Sr2PbGe2 (Cmmm), (100)-oriented surface, film 6.0 angstroms in thickness by rev-vdW-DF2 => E_vac − EF 3.51 eV
Ni3Si4 (C2/m), (001) surface, 13.5 Å film by r2SCAN+rVV10 => E_vac − EF 4.54 eV